Computed values

Crystal	Space group	Case	Functional	Remark	Result
bare TiN(100) versus amorphous SiO2 with 4.1 OH per nm²	-	initial uptake of MoCl5 after the inhibitor acetylacetone (enol) (100 Pa; a layer with a one-molecule gap in each cell wherever it stays), precursor at 10 Pa	transition-state theory on optB88-vdW//r²SCAN+rVV10 (no better than guessing on published processes)	r2SCAN+rVV10 missed its lab check on sticking probabilities; first steps on ideal surfaces, not a film's selectivity; one patch of a glass that a learned potential made; the slab has a lower form; this approach missed its lab check on selectivity; uptake on SiO2 may be too low; uptake on TiN(100) may be too high	orders of magnitude in uptake-rate ratio, TiN(100) over SiO2, at 250 °C 0.0; orders of magnitude in uptake-rate ratio, TiN(100) over SiO2, at 400 °C 0.4; orders of magnitude in uptake-rate ratio, TiN(100) over SiO2, at 550 °C 1.0
pair of neutral Al and Ni atoms in vacuum	-	collision: head-on, energy: CM frame, electronic state: lowest found	scalar-relativistic CCSD(T)	not checked against measurements	classical turning point at 3000 eV 0.2959 Å
HMe-amd adsorbed on Cu(111)	-	HMe-amd: N,N'-dimethylacetamidine	rev-vdW-DF2	this method missed its lab check on binding energies	harmonic-oscillator adsorption free energy at 10 Pa, 200 °C 0.33 eV; harmonic-oscillator adsorption free energy at 10 Pa, 300 °C 0.60 eV; harmonic-oscillator adsorption free energy at 10 Pa, 400 °C 0.86 eV
a-InGaZnO4 (cooling rate 3 K/ps)	-	O atom (bonded to 1 Ga and 3 Zn at 1.90 to 2.07 Å), pristine structure from quench run 2	r²SCAN	such values missed their lab check; a learned potential made the glass	electric quadrupole coupling constant C_Q of the O-17 nucleus 3.22 MHz; electric field gradient asymmetry parameter 0.55
SiO2 (amorphous, dried, strained exposed Si, 1.4 free OH/nm²)	-	MoCl5 adsorbed, A = 1.45 nm² per cell	transition-state theory on HSE06-D3(BJ)//r²SCAN+rVV10	not checked against measurements; one patch of a glass that a learned potential made; the slab has a lower form	activation energy of non-dissociative desorption at 250 °C (Arrhenius) 0.97 eV; base-10 logarithm of the rate constant for desorption of the intact molecule in s⁻¹ at 150 °C 6.6; base-10 logarithm of the rate constant for desorption of the intact molecule in s⁻¹ at 250 °C 8.8; base-10 logarithm of the rate constant for desorption of the intact molecule in s⁻¹ at 350 °C 10.3; base-10 logarithm of the rate constant for desorption of the intact molecule in s⁻¹ at 450 °C 11.4
amorphous Al2O3 bearing 7.2 OH groups per square nanometer	-	F atom (bonded to Mo, and to Al of the surface) of intact adsorbed MoF6, θ = 0.90 nm⁻²	r²SCAN ΔSCF on r²SCAN+rVV10 geometries	its lab check passed, but had no case like this; one small patch, and a learned potential made the glass; the surface is metastable, as it has a lower form; includes a rearrangement of the slab; at best metastable, as a reacted form is lower; a bond of the surface opens	fluorine 1s ionisation energy referred to the adsorbate-free surface's vacuum level after calibration against a single measured line 690.39 eV
Al2Y	Fd-3m	Al on Y's site	RPBE + dilute-defect thermodynamics	not checked against measurements	apparent defect formation energy at 300 °C, stoichiometric composition 1.61 eV; apparent defect formation energy at 300 °C, 0.2 at.% excess Al 0.00 eV; apparent defect formation energy at 300 °C, 0.2 at.% excess Y 3.35 eV
NbRh3	P63/mmc	averaged over orientations, single crystal with fully diffuse surfaces	r²SCAN with spin–orbit coupling + a Boltzmann size-effect model	not checked against measurements; its bulk resistivity comes from a calculation that missed its lab check	square-wire resistivity at 295 K and 5 nm linewidth 31.0 μΩ-cm; square-wire resistivity at 295 K and 10 nm linewidth 21.1 μΩ-cm; square-wire resistivity at 295 K and 20 nm linewidth 16.1 μΩ-cm; square-wire resistivity at 295 K and 50 nm linewidth 13.1 μΩ-cm